Computed values

Crystal  Space group  Case  Theory  Result
Rh3Pt  P63/mmc  neutral Rh vacancy, 24-atom cell  r2SCAN  mean density of states in a window of roughly ±0.4 eV centred on E_F 1.700 states/eV per atom
Ti3Ir4In  P4/mmm  -  HSE06  mean density of states in a window of roughly ±0.4 eV centred on E_F 0.381 states/eV per atom
Sc₄Ag₂CuAl intermetallic  R3̄m, no. 166  -  vdW-DF3-opt1  mean density of states in a window of roughly ±0.4 eV centred on E_F 0.914 states/eV per atom
magnesium rhodium silicide MgRh₂Si  P4/mmm, no. 123  neutral Rh on the Si site (RhSi), 32 atoms per supercell  r2SCAN  mean density of states in a window of roughly ±0.4 eV centred on E_F 0.375 states/eV per atom
Ti₃PdAl₂ intermetallic  Cmmm, no. 65  -  r2SCAN  mean density of states in a window of roughly ±0.4 eV centred on E_F 0.934 states/eV per atom
ordered Zr₀.₂₅Ti₁.₇₅C  Pm, no. 6  -  BEEF-vdW  mean density of states in a window of roughly ±0.4 eV centred on E_F 0.667 states/eV per atom
titanium cobalt germanide TiCo₄Ge₆  I4̄2m, no. 121  -  HSE06  mean density of states in a window of roughly ±0.4 eV centred on E_F 0.362 states/eV per atom
indium oxide In₃O₄  I4₁/amd, no. 141  Sn substitutional on In (SnIn) (4-fold site), on 1 of 12 sublattice sites  rSCAN  mean density of states in a window of roughly ±0.4 eV centred on E_F 0.121 states/eV per atom
niobium chromium selenide NbCr₂Se₆  C2/m, no. 12  neutral Se vacancy (VSe) (next to 3 Cr), 27 atoms per supercell  r²SCAN+rVV10  mean density of states in a window of roughly ±0.4 eV centred on E_F 0.299 states/eV per atom; spin polarisation in the vicinity of the Fermi level 57.56 %; net spin magnetic moment per cell 16.63 Bohr magnetons; maximum local spin moment 2.908 Bohr magnetons
perovskite LaNiO₃  R3̄c, no. 167  -  WC  mean density of states in a window of roughly ±0.4 eV centred on E_F 0.418 states/eV per atom
calcium zinc germanide Ca₂Zn₃Ge  Pmc2₁, no. 26  -  r²SCAN+SOC  mean density of states in a window of roughly ±0.4 eV centred on E_F 0.335 states/eV per atom
Ba₂SrAg₆ intermetallic  P3̄1m, no. 162  -  optPBE-vdW  mean density of states in a window of roughly ±0.4 eV centred on E_F 0.406 states/eV per atom
YPdZn₄ intermetallic  F4̄3m, no. 216  Ta substitutional on Y (TaY), on 1 of 4 sublattice sites  vdW-DF-cx  mean density of states in a window of roughly ±0.4 eV centred on E_F 0.443 states/eV per atom
copper iron antimonide CuFeSb  R3m, no. 160  Zn substitutional on Cu (ZnCu) (8-fold site), on 1 of 8 sublattice sites  r2SCAN  mean density of states in a window of roughly ±0.4 eV centred on E_F 0.439 states/eV per atom; spin polarisation in the vicinity of the Fermi level -20.12 %; net spin magnetic moment per cell 22.3 Bohr magnetons; maximum local spin moment 3.078 Bohr magnetons
delta-Al3Ni2  P-3m1  Fe substituting for Ni, 1 in 18  r²SCAN+rVV10  mean density of states in a window of roughly ±0.4 eV centred on E_F 0.323 states/eV per atom
Pd₂Te₂SeS  -  nanosheet  vdW-DF-cx  mean density of states in a window of roughly ±0.4 eV centred on E_F 0.454 states/eV per atom
Nb₃Zn intermetallic  Pm3̄n, no. 223  -  HISS  mean density of states in a window of roughly ±0.4 eV centred on E_F 0.925 states/eV per atom
Zr₅AlPb₂ intermetallic  I4/mcm, no. 140  -  BEEF-vdW  mean density of states in a window of roughly ±0.4 eV centred on E_F 0.980 states/eV per atom
Ni₄Cu₄Zn intermetallic  I4/mmm, no. 139  Au substitutional on Cu (AuCu), on 1 of 12 sublattice sites  r²SCAN+SOC  mean density of states in a window of roughly ±0.4 eV centred on E_F 0.952 states/eV per atom
ZrNb₂Si₂C₅  P3m1, no. 156  Ge substitutional on C (GeC) (next to 3 Nb and 1 Si), on 1 of 20 sublattice sites  rVV10  mean density of states in a window of roughly ±0.4 eV centred on E_F 0.290 states/eV per atom
YPd₂Zn₅ intermetallic  C2/m, no. 12  -  PBEsol  mean density of states in a window of roughly ±0.4 eV centred on E_F 0.417 states/eV per atom
Ni₄AgIn intermetallic  F4̄3m, no. 216  Co substitutional on Ni (CoNi), on 1 of 16 sublattice sites  BEEF-vdW  mean density of states in a window of roughly ±0.4 eV centred on E_F 1.010 states/eV per atom; spin polarisation in the vicinity of the Fermi level -10.26 %; net spin magnetic moment per cell 2.381 Bohr magnetons; maximum local spin moment 1.351 Bohr magnetons
cobalt nickel silicide Co₃NiSi₈  P4/mmm, no. 123  Bi substitutional on Si (BiSi) (next to 2 Co and 2 Ni), on 1 of 32 sublattice sites  HSE06  mean density of states in a window of roughly ±0.4 eV centred on E_F 0.203 states/eV per atom
strontium magnesium germanide SrMg₄Ge₃  P4/mmm, no. 123  neutral Mg vacancy (VMg), 32 atoms per supercell  PBEsol  mean density of states in a window of roughly ±0.4 eV centred on E_F 0.233 states/eV per atom